Task: estimate the DD-PBE0 on HSE06 geometries result for Al-site Os (OsAl) in alpha-Al2O3 (charge -2, spin 1/2, about C1 symmetry, nucleus: Os with 6 O at 2.08 to 2.39 Å, part of the defect and with the most spin) (remark: transition-metal guests' couplings missed their lab check; this charge is never the stable one; the orbital term is left out, and may be large; the isotropic part lacks core polarization).
Answer: ¹⁸⁹Os anisotropic hyperfine parameter b (A∥ = a + 2b) 49.1 MHz